DFT-PBEsol predicts that Sn2Si5 in No. 160 (in the unit cell of Ge2Si5) has a mean distance to the nearest neighbour of 2.327 Å and a mean distance from the Sn site to its 4 nearest neighbours of 2.518 Å. DFT-r2SCAN gives a free-standing 2D crystal of Mo2W2Se3STe4 (isotropic in-plane strain of +1.5%) a mean distance to the nearest neighbour of 2.566 Å, a height between the outermost atoms of 3.481 Å, a shortest distance from Te to its first shell of neighbours of 2.715 Å and a longest distance from Te to its first shell of neighbours of 2.728 Å. DFT-PBE predicts that NbVO5 in Cc (+4.5% uniaxial strain along [001], other dimensions held) has a mean distance to the nearest neighbour of 1.781 Å, a shortest distance from Nb to its first shell of neighbours of 1.818 Å and a longest distance from Nb to its first shell of neighbours of 2.307 Å. DFT-PBEsol gives Pd2BaP2 in No. 123 (in the unit cell of BaPd2As2) a mean distance to the nearest neighbour of 2.625 Å and a mean distance from the P site to its 6 nearest neighbours of 2.581 Å. PBE+D3(BJ) predicts that AgYSeTe in No. 160 (in the unit cell of LaAgSeTe) has a mean distance to the nearest neighbour of 2.882 Å and a mean distance from the Y site to its 6 nearest neighbours of 3.050 Å. DFT-PBE gives CaSbCl in No. 69 (in the unit cell of CaSbBr) a mean distance to the nearest neighbour of 2.922 Å and a mean distance from the Cl site to its 4 nearest neighbours of 2.926 Å. DFT-PBEsol gives Pt5Ge2Si3 in No. 12 (in the unit cell of Co5Ge2Si3) a mean distance to the nearest neighbour of 2.383 Å and a mean distance from the Pt site to its first shell of neighbours of 2.561 Å. DFT-PBE gives Y4S5O in No. 8 (in the unit cell of La4S5O) a mean distance to the nearest neighbour of 2.626 Å and a mean distance from the Y site to its first shell of neighbours of 2.824 Å. DFT-PBE gives silver indium ditelluride (AgInTe2) in No. 115 ([001]–[110] shear strain: +2.4%) a mean distance to the nearest neighbour of 2.806 Å, a shortest distance from In to its first shell of neighbours of 2.853 Å and a longest distance from In to its first shell of neighbours of 2.865 Å. DFT-PBE gives CsCl-type RuSi in Pm-3m (on the lattice of RuAl) a mean distance to the nearest neighbour of 2.601 Å and a mean distance from the Si site to its 8 nearest neighbours of 2.601 Å. DFT-PBE gives AlSc4N5 in No. 139 (uniaxial strain ∥ [100]: +2%, transverse dimensions constant) a mean distance to the nearest neighbour of 2.157 Å, a shortest distance from Al to its first shell of neighbours of 2.073 Å and a longest distance from Al to its first shell of neighbours of 2.253 Å. DFT-PBEsol predicts that Pd2Ca in No. 227 (in the unit cell of CaNi2) has a mean distance to the nearest neighbour of 2.644 Å and a mean distance from the Pd site to its 6 nearest neighbours of 2.500 Å.